Simulation summary

r²SCAN+rVV10 gives a ferroelectric o-phase (Pca21) HfO2 (001) layer between two grounded Ti-terminated TiN (111) contacts (8 cation planes thick, rock-salt TiN strained to fit the film, abrupt single-domain model, polarization counted from cubic fluorite, polarized from bottom to top, with one O moved from the film's outermost layer into the electrode at the bottom interface, one per 79 Å², neutral cell) (remark: not checked against measurements; an electrode reconstructed; the defect may be spread over several sites) an electrons transferred from defect to bottom-electrode atoms (Bader) of 0.02, a defect-to-top-electrode electron transfer (Bader, electrode atoms only) of 0.08, a q_Bader of the moved O of -1.45 e and a depth of the moved O beyond the electrode's first metal plane of 1.11 Å.
HSE06 on r²SCAN geometries predicts that an O atom (bonded to 3 In and 1 Zn; 3.22 Å from the defect) at interstitial H (charge -1; as a hydroxyl; nearest metals In at 2.5 Å, In at 2.6 Å, In at 2.6 Å, Ga at 2.7 Å and Zn at 3.0 Å) in amorphous In-Ga-Zn oxide (In:Ga:Zn = 5:1:3) (remark: such values missed their lab check; a learned potential made the glass; it may ionize in a larger cell; metals trap two of the electrons, and in HSE06 such forms are almost never as stable as charge +1) has a ¹⁷O quadrupolar coupling constant C_Q of 1.97 MHz.
PBEsol ΔSCF on r²SCAN+rVV10 geometries gives a surface O atom (bonded to 2 Zn, and to Si of the adsorbate; level with the adsorbate-free surface's top heavy atom) beside reacted SiH4 (split into SiH3 (on O) and H (on Zn)) on clean (10-10) surface of wurtzite ZnO (adsorbed at a surface density of 0.75 × 10¹⁴ per cm²) (remark: its lab check passed, but had no case like this; other products may be lower) an EB(O 1s) (adsorbate-free surface E_vac = 0, calibrated to one experimental line) of 536.69 eV and an EB(O 1s) − EB(substrate O 1s) of 1.08 eV.
r²SCAN+rVV10 gives a zero-bias MIM junction of FE Hf0.5Zr0.5O2(111) (Pca2_1) with Ru(0001) on both sides (6 cation planes thick, ordered alloy, hcp Ru strained to fit the film, abrupt single-domain model, polarization counted from cubic fluorite, with Pt in place of the metal of the electrode's first plane at its top interface) (remark: not checked against measurements) a difference in electron barrier height averaged over both contacts (upward minus downward polarisation) of -0.23 eV, an energy per unit area for upward polarization relative to downward of -0.45 J m-2 and a top electrode (TE) bias at which neither polarisation direction is energetically favoured (first-order approximation) of 0.69 V.
r²SCAN+rVV10 predicts that a surface O atom (bonded to 2 Hf, and to Al of the adsorbate; 0.7 Å below the adsorbate-free surface's top heavy atom) beside the adsorbed product of the step O-AlMeCl* + H2O → O-AlCl(OH)* + CH4 (earlier: AlMe2Cl monomer binds at O-H and loses Me as CH4) on hydroxylated monoclinic HfO2(-111), with 2.3 terminal OH and 2.3 bridging OH per nm² (coverage 0.76 per nm²) (remark: the product may have lower forms) has an O-Hf bond length (min) of 2.03 Å, a maximum O–Hf bond length of 2.19 Å and an O(surface)-Al(adsorbate) bond distance of 1.73 Å.
PBEsol predicts that the band of the C-C stretch of CH bonded to two C (mixed with the C-C stretch of CH bonded to two C and Cu; bend of CH bonded to two C and Cu; one mode per cell) at the reacting site after the step RuCp2 → Ru(C5H5)* + C5H5* on bare Cu(111) (0.9 nm² cell) (remark: not checked against measurements; the product may have lower forms) has an integrated IR absorption intensity per cell, polarised along the surface normal of 0.0 km/mol.
RPBE on rescaled r²SCAN geometries gives phosphorus trapped by the nitrogen vacancy in trigonal ditantalum nitride [#162] (lowest in energy of the symmetry-distinct N sites) (remark: not checked against measurements; the lowest interstitial has a host atom off its site, which may take a high barrier to reach; in the undisturbed crystal it would dissolve less, bind to vacancies more strongly and perhaps move faster) a log10 of the vacancy concentration per host atom required to trap 50% of the P at 100 °C of -29.4, a log10 of the vacancy concentration per host atom required to trap 50% of the P at 400 °C of -16.2 and a log10 of the vacancy concentration per host atom required to trap 50% of the P at 800 °C of -10.1.
LAK on r²SCAN geometries predicts that an O atom (neighbours Ga at 1.80 Å (which has 3 O), Ga at 1.86 Å (4 O), Zn at 1.99 Å (4 O); 2.76 Å from the defect) at an O vacancy (charge +2; the missing O was bonded to 2 Ga and 1 Zn; nearest metals Ga at 2.1 Å, Zn at 2.6 Å, Zn at 3.0 Å, Ga at 3.3 Å and Zn at 3.4 Å) in gallium zinc oxide (amorphous, 1 Ga per 5 Zn) (remark: such values missed their lab check; a learned potential made the glass) has a ¹⁷O quadrupolar coupling constant C_Q of 4.91 MHz and an asymmetry ηQ of the quadrupole coupling tensor of 0.55.
r²SCAN on HSE06 geometries gives the complex formed by Se at a substitutional site and Te at a substitutional site in silicon (charge +1, spin 1/2, about C3v symmetry, nucleus: Si with 4 Si at 2.35 to 2.36 Å, 3.87 Å from the atom with the most spin, mean of 3 alike) (remark: probably depends on the cell's size; sensitive to the k-mesh; the isotropic part lacks core polarization) an isotropic hyperfine interaction with the ²⁹Si nucleus of -14.8 MHz and an A_dip(²⁹Si) (A∥ = A_iso + 2A_dip) of -0.79 MHz.
r2SCAN gives O-vacancy defect near the interface between HfO2 and Si(001) (2.7 Å into the amorphous HfO2 from interface 1, the upper (001) face of Si against HfO2, total charge +2, reaction: H in the O vacancy + H on a nearby anion → the vacancy + H2) (remark: one path at one site in one model; not checked against measurements) an activation energy of the forward reaction of 0.92 eV, a barrier height for the reverse reaction of 1.63 eV and a ΔE_rxn of -0.71 eV.
PBEsol on HSE06 geometries predicts that the complex formed by Mg on the Hf site and Sr on the Hf site in HZO [#7] (polar orthorhombic phase, Hf and Zr in alternate (001) planes, charge -1, spin 1/2, about C1 symmetry, nucleus: Mg with 7 O at 1.92 to 2.31 Å, part of the defect, 2.13 Å from the atom with the most spin) (remark: this charge is never the stable one; the isotropic part lacks core polarization) has a ²⁵Mg Fermi contact term a_iso of 1.80 MHz and a ²⁵Mg axial hyperfine parameter b (A∥ = a + 2b) of -0.22 MHz.
HSE06 on r²SCAN geometries gives F substituting for N at a mixed (a+c) threading dislocation in hexagonal gallium(III) nitride [#186] (1/3⟨11-23⟩(1-100) slip system, dislocation line along [0001], lowest-energy core configuration found, 1 defect per 10.4 Å of dislocation length) (remark: not checked against measurements) a ground-state charge of the core-segregated defect with EF at the middle of the band gap of 2 e, a most stable charge state in the bulk with the Fermi level at mid-gap of 2 e, a (+2/0) transition level above the bulk valence band maximum for the defect at the dislocation core of 1.79 eV, a (0/-2) transition level above the bulk valence band maximum for the defect at the dislocation core of 2.69 eV and a Fermi level above the bulk VBM at which the defect in the bulk changes between charge states +2 and 0 of 2.68 eV.
rev-vdW-DF2 gives the reaction Al(CH3CH(CH2)CH3)(MeCp)* → Al(MeCp)* + CH3CH(CH2)CH3* on Al-terminated D023-ZrAl3(110) (remark: this method missed its lab check; the saddle has no imaginary mode on a rigid slab) a forward barrier Ea,fwd, referenced to the adsorbed reactant of 0.14 eV.
r²SCAN+rVV10 predicts that a regular Ga-O bond near the interface of Al2O3-covered GaN(0001) (0.1 Å into the amorphous Al2O3 from interface 1, the Ga face, (0001), of GaN against Al2O3, total charge 0, reaction: among the atoms of Ga-O + HF, a step that breaks Ga-O, Al-F, O-H and Al-F and forms Ga-F, O-H, O-Al and O-Al) (remark: one path at one site in one model; a more direct path may be much lower; not checked against measurements) has an activation energy of the forward reaction of 1.99 eV and a barrier height for the reverse reaction of 0.65 eV.
r2SCAN predicts that Mg at the Σ7 (0001) twist grain boundary in hcp Ru (0.75 solute atoms per nm²) (remark: this method missed its lab check) has a min. E_seg, E(most stable segregation site) − E(most stable site in bulk Ru) of -0.76 eV.
HSE06 (partly with r²SCAN force constants) + T-matrix and Boltzmann transport gives Mo on In's site in zinc-blende InAs [F-43m] (charge +1, 2 unpaired electrons, no free-carrier scattering, 1e20 defects/cm³) (remark: the same calculation in r2SCAN missed its lab check on dopants that give free carriers; the defect's scattering is probably a little low; leaves out scattering by the defect's spin or reorientation) a mean defect scattering rate of 0.5 THz phonons of 0.033 ns⁻¹, a mean defect scattering rate of 1 THz phonons of 1.2 ns⁻¹, a mean defect scattering rate of 1.5 THz phonons of 14 ns⁻¹ and a mean defect scattering rate of 2 THz phonons of 48 ns⁻¹.
r2SCAN gives an O atom (bonded to 3 In; 3.87 Å from the defect) at interstitial H (charge +1; as a hydroxyl; nearest metals In at 2.7 Å, In at 2.7 Å, In at 2.9 Å, Zn at 3.1 Å and In at 3.1 Å) in amorphous InGaZnO_x (In/Ga/Zn molar ratio 10/1/1) (remark: such values missed their lab check; a learned potential made the glass) a ¹⁷O quadrupolar coupling constant C_Q of 5.10 MHz and an asymmetry ηQ of the quadrupole coupling tensor of 0.88.
r²SCAN+rVV10 gives the reaction Mg-O + NH3 → Mg-NH2 + H-O of one molecule with one Mg-O bond in amorphous CaMgSi2O6 (at one 2.01 Å bond picked for a low transition state, with the attacked Mg bonded to 4 O, and the leaving O to 1 Si, 2 Mg and 1 Ca at angles of 87°, 113° and 126° to the bond) (remark: a learned potential made the glass; other bonds change too) a ΔE_ZPE (free gas + empty glass → pre-reactive complex) of 0.14 eV and a reaction-energy zero-point correction ΔZPE (free gas and pristine glass as reference) of 0.10 eV.
RPBE predicts that diffusion of the pair of substitutional S and a vacancy on Ni sites along the coincidence interface of NiAl(110) with N-terminated wurtzite AlN(000-1) (8:11 supercell match, relative rotation 12.4°, with the strain (3.7% and -2.7%) applied to AlN) (remark: the same calculation in r2SCAN missed its lab check; an idealized interface) has an energy change on moving the defect from bulk NiAl to the boundary (negative if energetically favourable) of -3.36 eV.
optB88-vdW//rev-vdW-DF2 gives the reaction Co(cyclo[CCHCHCHCH])(CO)2* → Co(CO)2* + cyclo[CCHCHCHCH]* on Co/Si-terminated CoSi2(110) (remark: the same calculation in rev-vdW-DF2 missed its lab check) a forward barrier Ea,fwd, referenced to the adsorbed reactant of 0.75 eV.
r2SCAN gives a hydroxyl's O at interstitial H (charge -1; with two electrons trapped on metals) in amorphous In-Zn oxide (In:Zn = 1:2) (remark: such values missed their lab check; a learned potential made the glass; most sites may ionize in a larger cell; most sites include a lasting rearrangement of the glass; most sites are probably less stable than at charge +1) a ¹⁷O C_Q magnitude (mean of 29 sites) of 5.53 MHz, a min abs(C_Q) of ¹⁷O over 29 sites of 2.88 MHz, a max abs(C_Q) of ¹⁷O over 29 sites of 7.54 MHz, a 1σ dispersion in the magnitude of C_Q (e²qQ/h) for ¹⁷O over 29 sites of 1.21 MHz, a mean absolute nuclear quadrupole coupling constant C_Q of oxygen-17 across the 5 sites bonded to 2 indium and 1 zinc neighbours of 4.75 MHz and a mean absolute nuclear quadrupole coupling constant C_Q of oxygen-17 across the 4 sites bonded to 1 indium and 1 zinc neighbours of 6.04 MHz.
LDA gives polar orthorhombic (Pca21) ZrO2 with Ce on 6.25% of the cation sites ((001) film at +3% biaxial strain, one quasi-random Zr30Ce2O64 cell, uniform polarization reversal with the polar and spacer layers swapping roles) (remark: the same calculation in r2SCAN+rVV10 missed its lab check; real films switch at far lower fields) an intrinsic coercive field for forward switching, from the steepest slope of the energy path of 26.5 MV/cm and an intrinsic coercive field for backward switching, from the steepest slope of the energy path of 25.6 MV/cm.
HSE06 on r²SCAN geometries gives a Ga atom (bonded to 5 O; to 4 O without the defect; 3.21 Å from the defect) at an O vacancy (charge +2; the missing O was bonded to 2 In and 1 Ga; nearest metals In at 2.3 Å, Ga at 2.3 Å, In at 2.4 Å, Ga at 3.2 Å and In at 3.4 Å) in indium gallium oxide (amorphous, 3 In per 1 Ga) (remark: such values missed their lab check; a learned potential made the glass; includes a lasting rearrangement of the glass) a ⁷¹Ga C_Q of -9.4 MHz.
LDA predicts that monoclinic P21/c Hf0.75Zr0.25O2 with 12.5% cation-site Ga doping and 3.12% of O sites vacant for charge compensation (unstressed, disorder represented by a single Hf21Zr7Ga4O62 quasirandom cell) has a ⟨ε^S⟩, static relative permittivity of 17.8, a smallest eigenvalue of the static εr tensor at zero strain change of 15.3, an intermediate principal value of the clamped static dielectric tensor of 18.4 and a maximum principal static dielectric constant, strain-clamped of 19.8.